First-principles data

| Formula | Case | Method | Remark | Ea(from adsorbed state, 400 °C) in the Arrhenius rate law [eV] | Base-10 logarithm of the unimolecular rate constant from the adsorbed state in s⁻¹ at 400 °C | log10 of the backward rate constant (s⁻¹) at 400 °C | Ea,des of the gaseous product at 400 °C (Arrhenius) [eV] | Base-10 logarithm of the product desorption rate constant in s⁻¹ at 400 °C | log10 of the reaction probability at 400 °C |
|---|---|---|---|---|---|---|---|---|---|
| methylated a-SiO2 slab modeling SiOCH, bearing 2.8 Si-CH3 groups and 1.4 OH groups per nm² | reaction O-H* + TiBr4 → O-TiBr3* + HBr at a full inhibitor layer of (dimethylamino)trimethylsilane (bound by SiMe3(NMe2) + H* → SiC3H9* + C2H7N; 0.7 per nm²), 1.45 nm² cell, gas at 10 Pa | transition-state theory on optB88-vdW//r2SCAN+rVV10 | not checked against measurements; one patch of a glass that a learned potential made; the slab may have a lower form; with estimated vibrations | 0.89 | 6.4 | 8.1 | 0.38 | 10.8 | -6.3 |